Q: What does r²SCAN give for orthorhombic PbLa₃Te₄ (space group Cmmm)?
A: The volumetric mass density is 6.809 g cm⁻³, the mean distance to the closest neighbouring atom is 3.245 Å, the a-axis lattice constant is 9.256 Å, the length of lattice vector b is 13.04 Å, the c is 4.585 Å and the ⟨d_NN⟩ (Pb site, 6-fold coordination) is 3.236 Å.